FeMnSi<sub>2</sub> in P4/mmm, neutral Mn-on-Fe antisite, 32-site supercell, all Δμ = 0 relative to the elemental phases by r²SCAN+rVV10 (remark: doubtful: it includes the strain energy of another functional's geometry) → energy of formation -0.2 eV
MgLa2P2 in P4/mbm, (100) surface, 11.5 Å film by HSE12s → N(E) within ~0.2 eV of E<sub>F</sub> 0.276 states/eV per atom
IrNb<sub>2</sub>Ta in P4<sub>2</sub>/mmc, neutral N at an interstitial site, 32-site supercell, all Δμ = 0 relative to the elemental phases by r²SCAN (remark: doubtful: the cell's symmetry or starting geometry may have kept it from a lower structure) → energy of formation 0.4 eV
SrAl2S4 in I422 by GGA-PBEsol (remark: doubtful) → orientationally averaged effective hole mass (harmonic average) 1.334 mₑ